Simulation summary

Formula	Space group	Method	VRH shear modulus G [GPa]	E_Hill [GPa]	C11 [GPa]	C12 [GPa]	C13 [GPa]	C33 [GPa]
C1 N5 Ta6	P-31m, no. 162	PET-MAD-S 1.6 (machine-learned potential)	181.6	444.2	505.9	187.8	113.2	568.1
Al1 In7 N4 P4	P3m1, no. 156	PET-OMat-S (machine-learned potential)	27.15	73.07	105.4	64.92	55.11	153.7